Calculated properties

Calculations on C11H15NO4 (P21) with r²SCAN+rVV10 yield an electric field gradient V_zz at N of -2.82 ×10²¹ V/m², an asymmetry parameter of the electric field gradient at N of 0.83, a magnitude of e²qQ/h at the N site of 1.39 MHz and a highest N NQR frequency of 1.33 MHz.

Calculations on FeMoO4F (P4/nmm) with HSE06 yield a largest sphere-integrated Fe moment magnitude of 4.08 Bohr magnetons.